DFT results

6-atom Bi nucleus on H-terminated Si(111) (1 H per top Si) by r2SCAN+rVV10 (remark: this method missed its lab check; reactions weren't searched for, so a lower one may exist) → energy of a surface-bond-breaking form relative to the ground-state intact form -0.03 eV
Ru_3 on the (101) surface of α-cristobalite SiO2 bearing 4.9 F atoms per nm² by r2SCAN+rVV10 (remark: this method missed its lab check; reactions weren't searched for, so a lower one may exist) → energy of a surface-bond-breaking form relative to the ground-state intact form -0.48 eV